Computed values

formula  system  theory  remark  reaction energy (from the separated reactants to the adsorbed products) [eV]  reaction energy (from the separated reactants to the separated products) [eV]  desorption energy of the gaseous product [eV]
amorphous HfO2 with 6.7 OH·nm⁻² following the surface reaction O-H* + Ru(cymene)(chd) → O-Ru(cymene)(chd·H)*  reaction Ru(cymene)(chd·H)* + H2 → RuH(cymene)* + chd·H2, cell footprint 1.19 nm²  rev-vdW-DF2//r2SCAN+rVV10  not checked against measurements; one patch of a glass that a learned potential made  1.06  1.39  0.33